Within PBEsol, Zr2AgC (P63/mmc) (-1% biaxial strain in the (0001) plane) is found to have a volume of 16.6 Å³/atom.

SnGeSi4 (#156) was studied in PBEsol, where its volume equals 22.8 Å³/atom.

In2GaP3 (Imm2) (-1.6% uniaxial strain along [001]) was studied in r2SCAN, where its volume equals 23.7 Å³/atom.

In2Al3P2As3 (R3m) (-1.5% biaxial strain in the (11-20) plane) was studied in PBEsol, where its volume equals 23.4 Å³/atom.